DFT results

| compound | space group | functional | calculated band-gap energy [eV] |
|---|---|---|---|
| GaAl₄N₂As₃ | I4̄m2, tetragonal | r2SCAN+D3(BJ) | 0.00 |
| Ta₂MoAs₆ (tantalum molybdenum arsenide) | C222, orthorhombic | r2SCAN+rVV10 | 0.00 |